Computed values

Calculations on the Al(B)–B(N) center in h-BN (at the measured lattice, charge -1, spin 1/2, about Cs symmetry, nucleus: B with 3 B at 1.62 to 1.82 Å and 1 Al at 1.91 Å, part of the defect and with the most spin) with DD-PBE0 on HSE06 geometries yield an isotropic component of the boron-11 hyperfine interaction of 161 MHz, a dipolar hyperfine coupling T of ¹¹B (A∥ = a_iso + 2T) of 32.2 MHz, a nuclear quadrupole coupling constant of ¹¹B of 2.72 MHz and an atomic spin population (Voronoi partitioning) of 0.515 electrons.